First-principles data

defect chalcopyrite CdAl2S4 in I-4, Ge substituting for Al (site 2 of 2), 1 in 10; DFT-PBEsol; substitution energy: 2.92 eV